DFT results

With r2SCAN, we obtain for SnTi2 [#194] (+3% biaxial strain in the (0001) plane, other dimensions held) a DOS near E_F (about ±0.2 eV) of 0.549 states/eV per atom, an E(ε) − E(0) of 30.82 meV per atom and a ⟨σ_∥⟩ (tension positive) of 8.336 GPa. Calculations on RuRhCdSn [F-43m] (on the lattice of RuRhZnSn) with SOGGA11 yield a DOS near E_F (about ±0.2 eV) of 0.330 states/eV per atom and an average band velocity magnitude at E_F of 6.939 10⁵ m/s.